DFT results

Within HSE06, Sb4AlN5 (space group I-4m2, no. 119) is found to have a calculated band gap of 0.0 eV. Within r²SCAN, Na2In2OSe3 (space group C2) (remark: doubtful) is found to have a hole mass (harmonic mean over directions) of 0.666 m_e.